An O atom (neighbours Ga at 1.91 Å (which has 5 O), Zn at 2.01 Å (4 O), Zn at 2.03 Å (4 O), Zn at 2.19 Å (5 O)) in reduced-density amorphous InGaZnO$_4$ (ρ = 5.53 g cm⁻³) (undefected host, quenched structure no. 5, broadening width 1 eV, energies corrected to reproduce the experimental peak in ZnO) was studied in r2SCAN with half a core hole (remark: not checked against measurements; a learned potential made the glass), where its maximum cross-section σ$_{max}$ of the 1st of 5 O K-edge absorption peaks equals 1.30 Mb, its σ$_{peak}$ (O K-edge, 2nd of 5 peaks) equals 1.21 Mb, its σ$_{peak}$ (O K-edge XAS, peak 3 of 5) equals 0.74 Mb, its peak absorption cross section σ$_{peak}$ at the oxygen K edge (4th peak out of 5) equals 0.48 Mb and its peak absorption cross section σ$_{peak}$ at the oxygen K edge (5th peak out of 5) equals 0.46 Mb.

Within r2SCAN+rVV10//rev-vdW-DF2, the reaction Ni(PF3)* → Ni* + PF3* on Ni/Si-terminated NiSi(010) (axes b < a < c) (remark: this method puts whole depositions too far uphill) is found to have a reaction energy relative to isolated adsorbed species, without coadsorbate interactions of 0.52 eV.

Within HISS, C_O-H complex near the a-Al$_2$O$_3$/a-InGaZnO$_4$ interface (within non-crystalline InGaZnO$_4$, 2.8 Å from interface no. 1) (remark: one site in one model; includes a wider rearrangement of the stack; an unsure charge correction; the passivant doesn't stay bonded at the defect; its depth differs with its charge; not checked against measurements) is found to have a defect passivation energy, H$_2$ molecule reference, mid-gap Fermi level of amorphous InGaZnO$_4$ (negative = energy released) of -1.81 eV.

An O atom (neighbours In at 2.06 Å (which has 5 O), In at 2.10 Å (5 O), In at 2.17 Å (5 O); 2.94 Å from the defect) at interstitial H (charge -1; as H on metal; nearest metals In at 1.8 Å, In at 2.0 Å, Ga at 3.1 Å, Ga at 3.5 Å and Ga at 3.7 Å) in indium gallium oxide (amorphous, 1 In per 1 Ga) was studied in HSE06 ΔSCF on r2SCAN geometries (remark: not checked against measurements; a learned potential made the glass; usually not the lowest form at this charge; without the cell's charged background, about 0.2 eV higher per unit of positive charge), where its XPS chemical shift ΔE$_b$ of the O 1s level relative to its mean in the defect-free film equals -0.22 eV.

HCOOH(ads) → COOH(ads) + H(ads) on Ru(0001) at a C$_2$H$_5$ precoverage of 4.9 nm⁻² (lateral cell area: 1.02 nm²) was studied in optB88-vdW//rev-vdW-DF2 (remark: the same calculation in rev-vdW-DF2 missed its lab check on clean surfaces' barriers; the layer has a lower arrangement that the search missed; the search may have missed a lower arrangement of the layer; the barrier may be far too high, as the top wasn't joined to the reactant; no saddle, as the path falls straight to the products), where its proposed-path barrier height above the adsorbed initial state equals 0.34 eV and its maximum energy along the proposed path relative to the separately adsorbed products equals 1.05 eV.

the gas-phase oxidative addition Ru(Me-amd)2(CO) + CH4 → RuH(Me-amd)2(CH3)(CO) (Me-amd: N,N'-dimethylacetamidinate) was studied in transition-state theory with Eckart tunneling on PBE0-D3(BJ)//ωB97X-D3(BJ) (remark: the same calculation in ωB97M-V missed its lab check on rates; one step's saddle wasn't found in DFT; may be far slower at low pressure), where its log₁₀ of the rate coefficient in cm³ molecule⁻¹ s⁻¹ at 100 °C in the high-pressure limit equals -29.4, its log₁₀ of the rate coefficient in cm³ molecule⁻¹ s⁻¹ at 200 °C in the high-pressure limit equals -26.0, its log₁₀ of the rate coefficient in cm³ molecule⁻¹ s⁻¹ at 300 °C in the high-pressure limit equals -23.7 and its log₁₀ of the rate coefficient in cm³ molecule⁻¹ s⁻¹ at 400 °C in the high-pressure limit equals -22.1.

Zr(NMe2)4 adsorbed on bare bixbyite In2O3(111) (molecular adsorption, coverage 0.56 nm⁻²) was studied in RPBE-D3//r2SCAN+rVV10 (remark: not checked against measurements), where its binding energy to the surface (negative if bound) equals -2.62 eV.

A Si dopant on an Al site paired with a Be dopant on an Al site in w-aluminum nitride (net charge +1, electron spin 1/2, roughly Cs local symmetry) was studied in DFT-HSE06, where its total spin population on the Al atoms equals 0.01 electrons, its total spin population on the Be atoms equals 0.01 electrons, its total spin population on the N atoms equals 0.98 electrons and its total spin population on the Si atoms equals 0.00 electrons.